| crystal | space group | system | functional | remark | result |
|---|---|---|---|---|---|
| Ba2NbSnO6 | Fm-3m | - | MACE-MPA-0 (machine-learned potential) | - | volume 14.9 Å³/atom |
| Cu5SbTi | P4/mmm, No. 123 | - | hybrid DFT (HSE06) | - | volume 15.3 Å³/atom |
| CrTa2V3 | R-3m, No. 166 | - | DFT-PBEsol | doubtful: the average over energy may be far from the value at the Fermi level itself, and can even change the other way | density of states within about 0.2 eV of the Fermi level 0.683 states/eV per atom |
| GaInSTe | P-3m1, No. 164 | - | HSE06+D3(BJ) | without LO-TO splitting | top optical phonon 296 cm-1 |
| F6FeSr | R-3, No. 148 | - | PBEsol+SOC | doubtful: the average over energy may be far from the value at the Fermi level itself, and can even change the other way | density of states within about 0.2 eV of the Fermi level 0.921 states/eV per atom |
| GeAs2Te4 | R-3m | +2.4% biaxial strain in the (0001) plane, other dimensions held | rVV10 | - | lowest optical phonon at the zone centre (negative if imaginary) -85.58 cm⁻¹ |
| CoZnSn2O6 | R3 | - | SevenNet-l3i5 (machine-learned potential) | - | elastic constant C44 23.66 GPa; Poisson's ratio (Hill average) 0.375; longitudinal speed of sound in a polycrystal 5.395 km/s; transverse speed of sound in a polycrystal 2.410 km/s; elastic Debye temperature 355.1 K |
| PbSn3TeSe3 | Amm2 | - | DFT-PBEsol | - | shear modulus (Hill average) 25.11 GPa; Young's modulus (Hill average) 63.70 GPa; Poisson's ratio (Hill average) 0.268; longitudinal speed of sound in a polycrystal 3.406 km/s; transverse speed of sound in a polycrystal 1.917 km/s; elastic Debye temperature 208.7 K |
| Cd2Hg2Se5Zn | R3m, No. 160 | +2.4% biaxial strain in the (10-10) plane, other dimensions held | DFT (LDA) | - | computed band gap 0.00 eV |
| CoIrNb | P63/mmc, No. 194 | at 12 GPa | DFT (r2SCAN) | - | volume 13.3 Å³/atom |
| CSn3 | R-3m, No. 166 | - | DFT-PBEsol | - | density 7.420 g/cm³; mean distance to the nearest neighbour 2.632 Å; lattice constant a 3.384 Å; lattice constant c 24.93 Å; mean distance from the Sn site to its first shell of neighbours 3.058 Å |
| BrCl3Hf2S4 | P1, No. 1 | - | DFT (r2SCAN) | - | computed band gap 1.97 eV |